First-principles data

MgRuGe₂ in No. 63 / r2SCAN meta-GGA / minimum Ru–Ge interatomic distance 2.54 Å / minimum Mg–Ru interatomic distance 2.69 Å